Simulation summary

We ran PBEsol+DMFT on a (11-20) slab of ruthenium(VI) oxide (RuO3) (P6_322, hexagonal) (9.4-Å-thick slab) and found that its largest persistent d-electron local moment in the paramagnet is 0.188 Bohr magnetons, its max. d-shell μ_inst is 1.676 Bohr magnetons and its quasiparticle mass renormalisation is 1.139. When TiMoAl4 (I-4m2, tetragonal) is calculated with r²SCAN, the density of electronic states g(E) within roughly 0.4 eV on either side of the Fermi level is 0.577 states/eV per atom. We ran r²SCAN on MgNbPt2 (P4/mmm, tetragonal) and found that its lattice parameter a is 2.879 angstrom, its length of lattice vector c is 7.638 angstrom, its ρ is 13.31 g cm⁻³, its average nearest-neighbor distance is 2.779 angstrom and its minimum interatomic distance is 2.767 angstrom. When mercury dibromide (HgBr2) (P-3m1, trigonal) is calculated with r2SCAN+D3(BJ), the calculated band gap is 1.98 eV. Measurements on HgBr2 (Cmc21) find a band gap of 3.5 eV (end member of Hg(BrxI1-x)2). When Zr2Ti2C3(001) surface (C2/m, monoclinic) (5.3-Å-thick slab) is calculated with HSE06 (remark: doubtful: it includes the strain energy of another functional's geometry), the surface energy per unit area is 2.25 J/m². We ran PBEsol on Ga substituting for Zn in TaRh2Zn (I4/mmm) (1 in 8) and found that its density of electronic states g(E) within roughly 0.4 eV on either side of the Fermi level is 0.338 states/eV per atom. When the (110) surface of MnNi2Al3 (P4/mmm) (4.0 Å film) is calculated with HSE12, the calculated band gap is 0.00 eV. We ran TM on NiAgAl2(110) surface (P4/mmm, tetragonal) (8.2-Å-thick slab) (remark: doubtful: it includes the strain energy of another functional's geometry) and found that its surface energy per unit area is 1.64 J/m². When Hf3S2SeTe3 (R3, rhombohedral) is calculated with rVV10, the atomic volume is 27.6 Å3/atom. We ran r2SCAN+SOC on Ti2TaGe(110) surface (P4/mmm, tetragonal) (11.7-Å-thick slab) and found that its density of electronic states g(E) within roughly 0.2 eV on either side of the Fermi level is 0.878 states/eV per atom. We ran PBEsol on I-site S in antiperovskite K3OI (1 out of 7) and found that its calculated widest DOS gap near the Fermi level EF is 1.506 eV and its calculated energy gap between occupied and unoccupied states is 0.000 eV. We ran r²SCAN on Li-site Au in ferroelectric lithium metaniobate (R3c, rhombohedral) (1 out of 8) and found that its lattice parameter a is 5.209 angstrom, its length of lattice vector c is 13.93 angstrom, its mean dopant-site bond length (CN = 6) is 2.551 angstrom and its ΔV_atom/V_atom is 3.168 %.